Computed values

MgHg3S4 in I-42m, temperature: 900, bands: hse06, carriers: electrons, doping: 19 by AMSET without the carriers' screening of phonons (r2SCAN's bands fitted to HSE06's, with spin-orbit coupling) → electron mobility at 900 K (AMSET) 44 cm2/V·s, electron mobility μe at 900 K along the second-highest-mobility axis (AMSET) 43 cm2/V·s, Fröhlich scattering fraction for electrons in the impurity-free crystal at 900 K 96 %, intrinsic electron–polar-phonon scattering rate at 900 K 216.4 per ps, μe (n = 10¹⁹ cm⁻³, 900 K, AMSET) 39 cm2/V·s, electrical conductivity at an electron concentration of 10¹⁹ cm⁻³ and 900 K (AMSET) 63 S/cm